| Compound | Symmetry | Case | Theory | Average electron effective mass [mₑ] |
|---|---|---|---|---|
| Li2BiNbO6 | Fm-3m, cubic | using the Li2TaNbO6 cell parameters | r2SCAN | 0.29 |
| Ga7InAs8 | Pm | - | r2SCAN | 0.05 |